Computed values

Fe4Co3 (space group I4/mmm), at 16 GPa
functional: r2SCAN
magnetic moment: 2.35 μB/atom